Al₃Pt₅ (Pbam, #55), iridium at the platinum position (next to 5 Al and 7 Pt), 1 in 20
functional: DFT-LDA
remark: doubtful: it includes the strain energy of another functional's geometry
substitution energy E_sub: 0.37 eV

HfTiW14 (Cmmm), neutral W vacancy (site 6 of 6), 32-atom cell, from the pure elements
functional: r2SCAN meta-GGA
energy of formation: 3.66 eV